YbI2 (P-3m1): theory against experiment

### Density
| source | value | notes |
|---|---|---|
| measured | 5.8 g/cm³ | hexagonal |
| r²SCAN+rVV10 | 6.05 g/cm³ | calculated |